Computed values

When C incorporated on the O sublattice (next to 4 La) in La2Zr2O7 (space group Fd-3m) (1 in 28) is calculated with HSE06 (remark: doubtful: the run may have ended in a false, metastable or unconverged electronic or spin state), the ΔE_sub is 10.29 eV.

We ran HSE12s on the (0 0 1) surface plane of Ti5Ru6Al (space group Immm) (19.3 Å film) (remark: doubtful: it includes the strain energy of another functional's geometry) and found that its surface energy γ is 3.24 J/m2.

We ran r2SCAN on the (100) surface of ScPdCu (space group Cmcm) (6.4 Å film) and found that its mean density of states in a window of roughly ±0.2 eV centred on E_F is 0.494 states/eV per atom.

We ran PBEsol on a (100) thin film of Zr2PdH2 (about 8 Å thick, with F for the outermost H) and found that its mean density of states in a window of roughly ±0.2 eV centred on E_F is 0.724 states/eV per atom.